DFT results

The (102) surface plane of potassium copper zinc telluride KCuZnTe₂ in I4̄m2 was studied in DFT-r2SCAN, where its surface energy equals 0.23 J/m2. the cesium barium iodide CsBa₃I₆ in P2₁/m was studied in r²SCAN+rVV10, where its volume equals 47.7 Å³/atom. the indium aluminum oxide In₃AlO₆ in R3̄ was studied in DFT-HSE06, where its calculated band gap equals 3.34 eV. Ge₁₂Si₁₂O₄₇Te in P1 was studied in DFT-HSE06, where its calculated band gap equals 3.60 eV. the thallium hafnium oxide Tl₂Hf₂O₅ in P1̄ was studied in DFT-r2SCAN, where its volume equals 16.5 Å³/atom. Within DFT-r2SCAN, the (013) surface plane of palladium tin antimonide Pd₄SnSb₃ in Imm2 is found to have a surface energy of 0.88 J/m2. Within DFT-PBEsol, W₃Os₂SiC in Fd3̄m is found to have a volume of 13.1 Å³/atom. Within optB86b-vdW, Bi₅SbO₈(NO₃)₄ in P2 is found to have a density of 6.63 g/cm³ and an energy above competing phases of 40 meV/atom. Within DFT-r2SCAN, the cesium tantalum selenide Cs₄Ta₇Se₁₄ in P6₃/m is found to have a shear modulus of 15 GPa and a Young's modulus of 41 GPa. Within DFT-r2SCAN, the (101) surface plane of terbium nickel rhodium arsenide TbNiRhAs₂ in P4/nmm (non-spin-polarized) is found to have a surface energy of 1.10 J/m2. Within HSE06, as a correction to r²SCAN+rVV10, the (0001) surface plane of magnesium nickel oxide MgNiO₃ in R3̄ (atoms: relaxed in HSE06) is found to have an ionisation energy by HSE06 of 9.14 eV and an electron affinity by HSE06 of 6.03 eV. Hf4As8O27 in P1 was studied in DFT-r2SCAN, where its electron self-trapping energy equals 1.59 eV, its depth of the self-trapped electron's level equals 3.05 eV and its self-trapping energy of an electron on a metal or metalloid equals 1.59 eV. Within DFT-r2SCAN, the cesium iridium gallium antimonide CsIrGa₄Sb₂ in P4/mmm is found to have a volume of 25.6 Å³/atom. a Mg₄Ta₆Mo₆InGeC₉(001) slab in Cm was studied in the study of adsorption in HSE06+D4 (starting from r²SCAN's structures), where its adsorption energy of C by HSE06+D4 equals 3.13 eV. Within DFT-PBEsol, intermetallic TaNbAu in P4/nmm is found to have a bulk modulus of 206 GPa. LiMgAlP2 in Pna21 was studied in DFT-r2SCAN, where its volume equals 18.8 Å³/atom. Within PET-MAD corrected by r²SCAN, by classical dynamics, Cu16Se3S5 in Pm is found to have an activation energy of Cu's diffusion in the perfect crystal, in dynamics under a potential corrected by DFT of 0.19 eV, a log tracer diffusion coefficient of Cu (or its upper limit) at 600 K in the perfect crystal of -4.98 log₁₀ of cm²/s and a log10 of Cu's ionic conductivity (or its upper limit) at 600 K in the perfect crystal, in dynamics under a potential corrected by DFT of 0.25 S/cm. Within DFT-r2SCAN, the (111) surface of Li3Ag2AuGa4Al2O12 in Cmcm is found to have a surface energy of 1.44 J/m2. Within DFT-r2SCAN, KCuBeTiSe₃S in Ama2 is found to have a bulk modulus of 25 GPa. Within r²SCANh, the cadmium gold oxide Cd₂Au₂O₇ in Fd3̄m is found to have an energy of formation of -0.39 eV/atom. Within DFT-r2SCAN, the zirconium tantalum tungsten carbide Zr₂TaWC₄ in R3̄m is found to have a net moment of 0.00 μB/atom. Within r²SCAN+rVV10, a Sr₃PtBO₂N(112) slab in P4/nmm is found to have a surface energy of 0.99 J/m2. intermetallic Pt₃CuAg₂ in R3̄m was studied in DFT-r2SCAN, where its energy of formation equals -0.11 eV/atom. Within DFT-r2SCAN, the palladium titanium oxide PdTi₂O₆ in P4₂/mnm is found to have a shear modulus of 98 GPa and a Young's modulus of 258 GPa. Within HSE06 (on a learned potential's structures, which DFT didn't relax again where its forces were small, with any size correction from that potential's own relaxations, and in HSE06's lattice), the zinc nickel oxide Zn₂Ni₁₁O₁₃ in Immm (remark: here with no correction for the supercell's size) is found to have a migration barrier for O by vacancies along the easiest path, by HSE06 of 2.09 eV. In4AlN5 in P21 was studied in DFT-r2SCAN, where its net moment equals 0.00 μB/atom. the magnesium cadmium oxide Mg₇Cd₂O₉ in Immm was studied in DFT-r2SCAN, where its energy of formation equals -2.53 eV/atom. Within HSE06, as a correction to r²SCAN+rVV10, a TiTeO₅(010) slab in P2₁/c is found to have an ionisation energy by HSE06 at the most stable face of 9.46 eV and an electron affinity by HSE06 of 5.81 eV. Within DFT-PBEsol, the calcium yttrium aluminum silicide CaYAlSi in Amm2 is found to have a calculated band gap of 0.00 eV. The (001) surface plane of niobium boride Nb₂B in I4/mcm was studied in DFT-r2SCAN, where its surface energy equals 2.71 J/m2. the iridium silicide IrSi in P2₁3 was studied in DFT-r2SCAN, where its energy of formation equals -0.60 eV/atom. Experimentally, IrSi (Pnma) has a formation enthalpy of -134 kJ/mol (298 K). Within DFT-HSE06, La₂(CO₃)₃ in R3̄c is found to have an energy of formation of -2.30 eV/atom. In the lab, La2(CO3)3 (phase not stated) shows a formation enthalpy of -750.9 kcal/mol (298 K).